DFT results

Crystal & Space group & Method & Lowest ω_opt(Γ) (< 0 if imaginary) [cm⁻¹] & Mean high-frequency relative permittivity & Directionally averaged long-wavelength refractive index \\
\hline
ordered Cd₀.₇₅Zn₀.₂₅S & R3m, No. 160 & r2SCAN & 33.83 & 5.510 & 2.347 \\